First-principles data

According to rev-vdW-DF2//r2SCAN+rVV10, the reaction [C5H7O2]* + Mo(cht)(CO)3 → [C5H7O2]Mo(cht)(CO)2* + CO (Mo(cht)(CO)3 = tricarbonyl(cycloheptatriene)molybdenum) at a full inhibitor layer of acetylacetone (enol) (bound by Hacac + NH2* → C5H7O2* + NH3; 3.4 per nm²), less one molecule per cell, on a-Si3N4 with 4.3 NH2/nm² and 4.3 NH/nm² (1.16 nm² cell) (remark: not checked against measurements; an unconfirmed saddle; its edge-sharing tetrahedra may be unusually reactive; one patch of a glass that a learned potential made; the slab has a lower form) has a transition-state level, with the zero of energy at the separated reactants of 0.83 eV and a barrier height measured from the adsorbed state of 1.53 eV.
At the r2SCAN+rVV10 level, the reaction Si-O + HF → Si-F + H-O of one molecule with one Si-O bond in P2O5-SiO2 glass with an atomic ratio Si:P of 8:1 (model composition Si32P4O74) (at one 1.61 Å bond picked as typical, with the attacked Si bonded to 4 O, and the leaving O to 2 Si at an angle of 162° to the bond) (remark: barely checked against measurements; the glass is a bond-switching model; probably about 0.2 eV too low, to judge by coupled cluster on molecules; a higher saddle may lie on the way) shows a transition-state energy relative to the gas-phase molecule and pristine glass of 1.19 eV and an activation energy relative to the molecule's lowest-energy state next to the bond of 1.95 eV.
According to ωB97M-V//r2SCAN+rVV10, the reaction O-[C3H9Si]* + Hf(NMe2)4 → O-Hf(NMe2)3* + [C3H9Si]NMe2 (Hf(NMe2)4 = tetrakis(dimethylamido)hafnium) at a full inhibitor layer of (dimethylamino)trimethylsilane (bound by SiMe3(NMe2) + H* → SiC3H9* + C2H7N; 2.5 per nm²), less one molecule per cell, on amorphous HfO2 with 6.7 OH per nm² (1.19 nm² cell) (remark: not checked against measurements; from a constrained structure, not a true saddle; one patch of a glass that a learned potential made; other bonds change too) has a transition-state level, with the zero of energy at the separated reactants of 0.38 eV and a barrier height measured from the adsorbed state of 1.53 eV.
At the rev-vdW-DF2//r2SCAN+rVV10 level, the reaction O-H* + HfCl4 → O-HfCl3* + HCl at a full inhibitor layer of dichlorodimethylsilane (bound by SiMe2Cl2 + H* → SiC2H6Cl* + HCl; 2.8 per nm²), less one molecule per cell, on amorphous SiO2 with 4.1 OH/nm² (1.45 nm² cell) (remark: not checked against measurements; one patch of a glass that a learned potential made; the slab has a lower form) shows a transition-state level, with the zero of energy at the separated reactants of -0.02 eV, a barrier height measured from the adsorbed state of 0.65 eV, a transition-state energy difference between the inhibited and uninhibited surfaces (inhibited − uninhibited, each at its best site) of 0.44 eV, an E(adsorbed products) − E(separated reactants) of -0.17 eV and an E(separated products) − E(separated reactants) of -0.11 eV.
According to optB88-vdW//r2SCAN+rVV10, the reaction [C2H5O]* + Ru(PhEt)(Et-chd) → [C2H5O]Ru(PhEt)* + Et-chd (Ru(PhEt)(Et-chd) = (1-ethyl-1,4-cyclohexadiene)(ethylbenzene)ruthenium) at a full inhibitor layer of ethanol (bound by EtOH → C2H5O* + ½ H2; 5.7 per nm²), less one molecule per cell, on clean (0001) surface of ruthenium (1.57 nm² cell) (remark: not checked against measurements; from a constrained structure, not a true saddle; the true top may be higher) has a transition-state level, with the zero of energy at the separated reactants of 2.16 eV and a barrier height measured from the adsorbed state of 3.03 eV.
At the r2SCAN+rVV10 level, the reaction MoO2Cl2 → MoO2Cl* + Cl* at a full inhibitor layer of acetylacetone (enol) (bound by Hacac → C5H7O2* + ½ H2; 2.7 per nm²), less one molecule per cell, on bare Cu(111) (1.48 nm² cell) (remark: not checked against measurements; from a constrained structure, not a true saddle; the inhibitors move aside, over an unknown barrier) shows a transition-state level, with the zero of energy at the separated reactants of -2.01 eV and a transition-state energy difference between the inhibited and uninhibited surfaces (inhibited − uninhibited, each at its best site) of -0.65 eV.
According to r2SCAN+rVV10, the reaction Ru(EtCp)(dmpd) → Ru(EtCp)* + dmpd* (Ru(EtCp)(dmpd) = (2,4-dimethylpentadienyl)(ethylcyclopentadienyl)ruthenium) at a full inhibitor layer of butylphosphonic acid (bound by BuPO3H2 → PC4H10O3* + ½ H2; 5.6 per nm²) on clean TiN(100) (1.78 nm² cell) (remark: not checked against measurements; a structure isn't fully relaxed; a surface atom is drawn up, over an unknown barrier; from a constrained structure, not a true saddle; its electronic state is in doubt) has a transition-state level, with the zero of energy at the separated reactants of 10.53 eV, a barrier height measured from the adsorbed state of 11.00 eV and a transition-state energy difference between the inhibited and uninhibited surfaces (inhibited − uninhibited, each at its best site) of 10.45 eV.
According to ωB97M-V//r2SCAN+rVV10, the reaction O-H* + AlMe2(OiPr) → O-AlMe(OiPr)* + CH4 (AlMe2(OiPr) = isopropoxodimethylaluminium) at a full inhibitor layer of bis(dimethylamino)dimethylsilane (bound by SiMe2(NMe2)2 + H* → SiC4H12N* + C2H7N; 1.8 per nm²), less one molecule per cell, on amorphous Al2O3 with 7.2 OH/nm² (1.11 nm² cell) (remark: not checked against measurements; one patch of a glass that a learned potential made; the slab has a lower form) has a transition-state level, with the zero of energy at the separated reactants of -1.83 eV, a barrier height measured from the adsorbed state of 0.74 eV, a transition-state energy difference between the inhibited and uninhibited surfaces (inhibited − uninhibited, each at its best site) of -0.10 eV, an E(adsorbed products) − E(separated reactants) of -3.56 eV and an E(separated products) − E(separated reactants) of -3.36 eV.
According to r2SCAN+rVV10, the reaction Hf(NO3)4 → HfN4O12* (with its ring open) at a full inhibitor layer of acetic acid (bound by AcOH → C2H3O2* + ½ H2; 7.4 per nm²) on clean (110) surface of tungsten (1.48 nm² cell) (remark: not checked against measurements; a higher saddle may lie on the way; an unconfirmed saddle; its electronic state is in doubt; other bonds change too; the inhibitors move aside, over an unknown barrier) has a transition-state level, with the zero of energy at the separated reactants of -1.08 eV.
According to r2SCAN+rVV10, the reaction Si-N + HBr → Si-Br + H-N of one molecule with one Si-N bond in glassy Si2N2O (lowest found in a search over such bonds) (remark: barely checked against measurements; a learned potential made the glass; probably about 0.2 eV too low, to judge by coupled cluster on molecules; the molecule may have easier ways to react; the attacked bond doesn't fully break) has a transition-state energy relative to the gas-phase molecule and pristine glass of 0.63 eV.
At the optB88-vdW//r2SCAN+rVV10 level, the reaction AcOH → C2H3O2* + H* (by C-H scission; AcOH = acetic acid) on bare C54-TiSi2(001) (1.57 nm² cell) (remark: r2SCAN+rVV10 missed its lab check on barriers; the slab has a lower form) shows a transition-state level, with the zero of energy at the separated reactants of -0.42 eV.
At the HSE06-D3(BJ)//r2SCAN+rVV10 level, the reaction MoCl5 → MoCl4* + Cl* at a full inhibitor layer of bis(dimethylamino)dimethylsilane (bound by SiMe2(NMe2)2 + H* → SiC4H12N* + C2H7N; 2.0 per nm²), less one molecule per cell, on amorphous TiO2 with 4.1 OH/nm² (1.46 nm² cell) (remark: not checked against measurements; from a constrained structure, not a true saddle; one patch of a glass that a learned potential made) shows a transition-state level, with the zero of energy at the separated reactants of -1.42 eV, a barrier height measured from the adsorbed state of 0.22 eV and a transition-state energy difference between the inhibited and uninhibited surfaces (inhibited − uninhibited, each at its best site) of 0.15 eV.